First-principles data

According to TASK on r²SCAN geometries, InAlP<sub>2</sub> (space group P-4m2) with 12.5% of the In atoms replaced by C (1.4×10²¹ cm⁻³) (chemically ordered alloy, neutral supercell dopants, host r2SCAN lattice constants, m site symmetry, SOC neglected) (remark: not checked against measurements; another form is close in energy, and other methods may prefer it; the valence band edge is ill-defined) has a shift on doping of the fourth-lowest level into which the valence band edge splits (majority spin) of 0.521 eV and a spectral weight of the fourth-lowest level into which the valence band edge splits (majority spin) of 22 %.

According to TASK on r²SCAN geometries, Si3Ge (P-4m2) with Tl on 1.04% of the Si sites (3.8×10²⁰ cm⁻³) (ordered alloy, periodic array of neutral dopants, site beside 2 Si and 2 Ge, at the undoped r2SCAN lattice, site symmetry mm2, no spin-orbit coupling) (remark: not checked against measurements; another form is close in energy, and other methods may prefer it) has a shift on doping of the fourth-lowest level into which the valence band edge splits of 0.215 eV and a spectral weight of the fourth-lowest level into which the valence band edge splits of 36 %.